Simulation summary

tetragonal HfZrPd2Cu2Al2 (P-4m2, No. 115) by GGA-PBEsol -> DOS within ~0.4 eV of E_F 0.413 states/eV per atom
monoclinic ordered GaSe0.125S0.875 (Cm, No. 8) by PET-MAD-S 1.6+D3(BJ) (machine-learned potential) -> ΔH_f -0.82 eV per atom
Mn6Ga5 (P63/mmc), neutral Ga vacancy (next to 2 Ga and 6 Mn), 44-atom cell, Ga-rich by GGA-PBEsol -> formation energy 1.23 eV
monoclinic ordered ZnSe0.5Te0.5(010) slab (Cm, No. 8), 8.3 Å thick layer by SG4 -> ionization potential (IP) 5.32 eV
tetragonal BaMnCoP2 (I-4m2, No. 119) by MACE-MPA-0 (machine-learned potential) -> K_0 83 GPa
cubic Mn2FeSn (F-43m, No. 216) by r²SCAN -> mean atomic volume 14.9 Å³/atom
triclinic CrVP2O8F2 (P-1, No. 2), neutral point defect v(F), 28-atom supercell by MGGAC -> total spin magnetic moment of the cell 6.995 μB, maximum spin magnetic moment on a single atom 2.817 μB
PdNiIn2 (Fm-3m) by PBEsol+DMFT -> calculated band-gap energy 0.00 eV
monoclinic PdAuAg4(100) slab (C2/m, No. 12), 8.5 Å thick layer by r²SCAN -> work function φ 4.07 eV
MnP-type VS(010) slab, 9.5 Å thick layer by MACE-MPA-0 (machine-learned potential) -> γ_surf 1.00 J/m2
RbNaMg2Bi2 (P4mm) by LDA (remark: doubtful: the gap is so narrow that the bands may be crossed or inverted) -> calculated band-gap energy 0.11 eV
orthorhombic MgCo2AsP (Fmm2, No. 42) by HSE -> mean atomic volume 13.3 Å³/atom
tetragonal HoTiGe (P4/nmm, No. 129) by PBEsol+SOC -> calculated band-gap energy 0.00 eV
rhombohedral ordered ZrSe0.25S1.75 (R3m, No. 160) by r²SCAN -> electron effective mass 0.33 m0
monoclinic In3GaTeSe2S (P2/m, No. 10) by HSE06+D3 -> theoretical density 5.141 g cm⁻³, mean nearest-neighbour distance 2.569 Å, lattice parameter a 6.903 Å, b-axis length 3.979 Å, c lattice constant 17.21 Å, interaxial angle β in the conventional cell 90.32 degrees
orthorhombic Mg2SiO4 (Cmc21, No. 36), point defect Nb(Mg) (4-fold site), substitution level 1/12 by GGA-PBEsol -> calculated width of the largest electronic gap close to E_F 4.076 eV, calculated electronic gap between occupied and empty levels 0.000 eV; vs experimental value: undoped Mg2SiO4 (forsterite, Pnma): optical gap 7.5 eV (single crystal, onset of absorption, possibly excitonic, band gap may be higher, optical transmission)
chalcopyrite CdGeP2 (I-42d, No. 122), point defect Cu(Ge), substitution level 1/10 by r²SCAN -> lattice parameter a 5.731 Å, c lattice constant 10.87 Å, mean distance between the dopant and its 4 nearest neighbours 2.258 Å, relative change in volume per atom -0.660 %
GaAl3N4 (Cc), neutral Ga-on-Al antisite (site 3 of 3), 32-atom cell, from the pure elements by LDA (remark: doubtful: it includes the strain energy of another functional's geometry) -> formation energy 1.81 eV
trigonal K2Pb2AsSb (P3m1, No. 156), point defect Se(Sb), substitution level 1/4 by revTPSS -> calculated width of the largest electronic gap close to E_F 0.377 eV, calculated electronic gap between occupied and empty levels 0.000 eV
tetragonal ScNi4As2(001) slab (P42/mnm, No. 136), 9.3 Å thick layer by GGA-PBEsol -> DOS within ~0.2 eV of E_F 0.820 states/eV per atom
RuPd3Si3Ge (Pm) by HSE -> calculated band-gap energy 0.00 eV
Ba2Pd6CuP (R-3m) by GGA-PBEsol -> DOS within ~0.2 eV of E_F 0.274 states/eV per atom
rhombohedral IrPd3As8(0001) slab (R-3, No. 148), 10.4 Å thick layer by HSE -> DOS within ~0.2 eV of E_F 0.391 states/eV per atom
CuCoSnS4 (Imma), Sb substituting for Co, 1 in 4 by PET-OMat-S (machine-learned potential) -> substitution energy 0.91 eV